| Formula | Space group | Case | Theory | Remark | Result |
|---|---|---|---|---|---|
| HfWN2 | P-6m2 | - | revPBE | - | average DOS within approximately ±0.4 eV of the Fermi level 0.190 states/eV per atom |
| Pb4GeCSn2 | #115 | (3,3) superlattice | PBEsol | - | average DOS within approximately ±0.4 eV of the Fermi level 0.397 states/eV per atom |
| Ir2Au3 | #71 | - | PBEsol | - | average DOS within approximately ±0.4 eV of the Fermi level 1.148 states/eV per atom |
| C15 SrPd2 | - | - | LAK | - | average DOS within approximately ±0.4 eV of the Fermi level 0.363 states/eV per atom |
| NbMoSe2S2 | #8 | (1,1) superlattice | r2SCAN | doubtful | average DOS within approximately ±0.4 eV of the Fermi level 0.427 states/eV per atom |
| TiGaAl2Sb2As2 | P-4m2 | 2 + 2 superlattice | r2SCAN | doubtful | average DOS within approximately ±0.4 eV of the Fermi level 0.275 states/eV per atom; spin polarization near E_F 91.61 % |
| TiCrN2 | #123 | - | TPSS | - | average DOS within approximately ±0.4 eV of the Fermi level 0.331 states/eV per atom; spin polarization near E_F -17.77 %; largest local spin magnetic moment μ_spin 2.421 μ_B |
| Ga4PAsSb2 | #8 | - | LDA | - | average DOS within approximately ±0.4 eV of the Fermi level 0.058 states/eV per atom |
| TaMoS4 | P-6m2 | - | rev-vdW-DF2 | doubtful | average DOS within approximately ±0.4 eV of the Fermi level 0.331 states/eV per atom |
| TiTaW | Imma | - | PBE | doubtful | average DOS within approximately ±0.4 eV of the Fermi level 0.786 states/eV per atom |
| tungsten | #229 | - | MS2 | - | average DOS within approximately ±0.4 eV of the Fermi level 0.464 states/eV per atom |
| HfTaCN | #160 | - | PBE | - | average DOS within approximately ±0.4 eV of the Fermi level 0.299 states/eV per atom |
| Sc2TaVAl2As2 | #6 | (1,1) superlattice | PBEsol | - | average DOS within approximately ±0.4 eV of the Fermi level 0.477 states/eV per atom |
| WMoCo3Ni3 | #187 | (1,1) superlattice | LDA | - | average DOS within approximately ±0.4 eV of the Fermi level 0.943 states/eV per atom |
| FePdNiPt | P4/mmm | 2 + 2 superlattice | PBEsol | - | average DOS within approximately ±0.4 eV of the Fermi level 0.999 states/eV per atom; spin polarization near E_F -54.74 %; largest local spin magnetic moment μ_spin 3.134 μ_B |
| Cu2PdSn | #31 | - | PBEsol | - | average DOS within approximately ±0.4 eV of the Fermi level 0.348 states/eV per atom |